Computed values

Crystal; Space group; System; Theory; Result; observed
Mg3S2Te; P63mc; -; MGGAC; calculated direct band gap 2.806 eV; -
Fe6Ge6Mn; P6/mmm; -; SevenNet-l3i5 (machine-learned potential); "arithmetic mean of the Voigt and Reuss shear moduli 50.85 GPa; Young's modulus (Voigt–Reuss–Hill average) 135.2 GPa; c11 213.4 GPa; c12 104.0 GPa; c13 72.25 GPa; c33 266.7 GPa"; -
CdKNaPSbZn; P3m1; -; PBEsol; median ħω of optical transitions 2.882 eV; -
Ti5Mo3; P4/mmm; -2.25% uniaxial strain along [001]; LAK; calculated VBM–CBM gap 0.0 eV; unstrained Ti0.625Mo0.375 (alloy, bcc, Im-3m): band gap = 0 eV (a metal, no gap)
Cl5Cs2Tl; I4mm; ε_[110] = -0.75%, uniaxial; LDA; me* 0.45 m_e; -
C8H2Cl4O4; C2/m; -; G0W0+BSE; "electron–hole binding energy of the lowest direct excitonic state 2.251 eV; BSE refractive index at 589 nm 1.748"; -
Pt2S3Se3Ta; Cm; under biaxial strain of +2.4% in the (100) plane; r2SCAN+D3(BJ); "d_max from Ta to its first coordination shell 3.045 Å; perpendicular strain ε⊥ along the (100) normal -2.638 %"; -
Rh2ScTe2Yb; P-4m2; under biaxial strain of +1% in the (001) plane; MS2; N(E) within ~0.2 eV of EF 0.571 states/eV per atom; -
Pd6SbTe2; I4mm; under 5 GPa; r2SCAN; volumetric strain -4.260 %; -
GeHf3Si3Zr; Pm; -; r2SCAN; volume per atom 17 Å^3/atom; -
BeCu2SnTe4; I-4; -; r2SCAN; volume per atom 27 Å^3/atom; -
Ir2Pd3RuSi3; Imm2; -; PBEsol; calculated VBM–CBM gap 0.0 eV; -